r²SCAN+rVV10 run on silicon (100)-(2×1) with a single chlorine on each dimer atom, etch step F(g) → F (on its neighbour Si), with the surface's Si-Si (the named bond) parted (the first reaction of F• near the Si-Si dimer bond of (*Si)2(*SiCl)SiCl), surface area of 1.18 nm² per cell (remark: its electronic state is in doubt; the etchant has already bound at the start; the saddle may be that of another motion) finished: zero-point correction to the activation barrier (from the start of the path) = -0.03 eV, zero-point correction to the transition-state energy (relative to the separated reactants) = 0.02 eV
r²SCAN run on cubic Y2O3 in Ia-3, Bi on Y's site, on the Y site with 6 O neighbours at a mean 2.28 Å, net spin 1 μB at charge -1 and 0 μB at charge -2, in a metastable form at charge -2 (remark: one charge is never the lowest (negative U); this method missed its lab check) finished: transition level above valence band (-1/-2) = 3.94 eV, transition level below conduction band (-1/-2) = 0.73 eV
DD-PBE0 on HSE06 geometries run on β-Ga₂O₃, complex of a C-for-O substitution and a Mg-for-Ga substitution, charge +2, spin 1/2, on the O site with 3 Ga at a mean 1.91 Å and the Ga site with 6 O at a mean 2.00 Å, about C1 symmetry, nucleus: O with 1 C at 1.40 Å and 2 Ga at 1.95 to 2.05 Å, 1.4 Å from the atom with the most spin finished: isotropic ¹⁷O hyperfine coupling a = -24.6 MHz, axial ¹⁷O hyperfine coupling b (A∥ = a + 2b) = -17.0 MHz, quadrupole coupling eQVzz/h of ¹⁷O = 8.35 MHz, net spin on the atom (in its Voronoi cell) = 0.094 electrons
r²SCAN run on AlN:Y (33.3 cat%), layered hexagonal structure with the layers fixed flat, epitaxial constraint: wurtzite-phase (0001), biaxial strain -2%, single quasirandom configuration, Al₃₂Y₁₆N₄₈ (remark: not checked against measurements) finished: energy relative to the wurtzite film = 436.1 meV per formula unit
r²SCAN run on amorphous In-Zn oxide (In:Zn = 1:5), O atom (bonded to 4 Zn; 3.88 Å from the defect) at an O vacancy (charge 0; the missing O was bonded to 1 In and 3 Zn; nearest metals Zn at 1.6 Å, Zn at 2.1 Å, Zn at 2.3 Å, In at 2.6 Å and Zn at 3.3 Å) (remark: such values missed their lab check; a learned potential made the glass) finished: quadrupole coupling C_Q of ¹⁷O = -2.94 MHz, field-gradient asymmetry η = 0.59
GGA-PBEsol run on 4-atom Mn cluster on the Pt(111) surface, lowest-energy structure found, unreacted with the surface (remark: the same calculation in r2SCAN+rVV10 missed its lab check) finished: binding energy per atom against isolated adatoms (positive if bound) = -0.01 eV, energy to detach one atom as an isolated adatom = -0.01 eV, binding energy per atom against free atoms (positive if bound) = 4.36 eV, energy to split into adsorbed clusters of 2 and 2 atoms = 0.16 eV
PBEsol on HSE06+D3(BJ) geometries run on amorphous HfO₂ film on a monolayer of WSe₂, Se vacancy with added 2 F (charge -2; 1.2 Å into the monolayer WSe2 from the interface; nearest its centre are F at 1.1 Å, F at 1.4 Å and W at 2.7 Å) in a stack (remark: atoms' shifts narrowly missed their lab check; one small model of the interface) finished: initial-state Se 3d binding-energy shift caused by the defect (one atom 3.8 Å from the defect's centre) = -0.46 eV, initial-state O 1s binding-energy shift caused by the defect (one atom 4.0 Å from the defect's centre) = -0.36 eV, initial-state O 1s binding-energy shift caused by the defect (one atom 4.2 Å from the defect's centre) = -0.38 eV, initial-state W 4f binding-energy shift caused by the defect (one atom 4.5 Å from the defect's centre) = -0.30 eV, initial-state Hf 4f binding-energy shift caused by the defect (one atom 4.6 Å from the defect's centre) = -0.18 eV, initial-state O 1s binding-energy shift caused by the defect (one atom 5.0 Å from the defect's centre) = -0.78 eV
LAK on r²SCAN geometries run on amorphous gallium zinc oxide with an atomic Ga:Zn ratio of 1:1, Zn atom (bonded to 4 O; 3.63 Å from the defect) at interstitial H (charge -1; as H on metal; nearest metals Zn at 1.7 Å, Ga at 1.8 Å, Zn at 3.1 Å, Zn at 3.2 Å and Ga at 3.2 Å) (remark: such values missed their lab check; a learned potential made the glass; usually not the lowest form at this charge; the sign means little, as η is near 1) finished: quadrupole coupling C_Q of ⁶⁷Zn = 30.1 MHz